First-principles data

1. monoclinic gallium oxide, Be(Ga)–C(O) center, charge 0, spin 1/2, on the Ga site with 4 O at a mean 1.84 Å and the O site with 3 Ga at a mean 1.87 Å, about C1 symmetry, nucleus: C with 1 O at 1.47 Å and 2 Ga at 1.96 to 1.99 Å, part of the defect and with the most spin: r2SCAN on HSE06 geometries (remark: this charge is never the stable one; in a test radical the isotropic part was over 25% off the all-electron value) isotropic ¹³C hyperfine coupling a 185 MHz, axial ¹³C hyperfine coupling b (A∥ = a + 2b) 72.9 MHz